compound  system  theory  DOS within ~0.2 eV of EF [states/eV per atom]
S-phase MgCuAl2(001) slab  14.1 Å thick  r2SCAN  0.348